With r2SCAN+rVV10 with HSE06 band edges, we obtain for R3̄m BaGeF₆ (101̄0)/P2₁ HfZrO₄ (001) [ferroelectric hafnia (100)] a valence-band offset (film minus the substrate) of -2.71 eV and a conduction-band offset (film minus the substrate) of 0.130 eV. With r2SCAN+rVV10 with HSE06 band edges, we obtain for Fm-3m PbS(100) on Fm-3m MgO(100), fit 2 a valence-band offset (film minus the substrate) of 2.23 eV and a conduction-band offset (film minus the substrate) of -4.02 eV.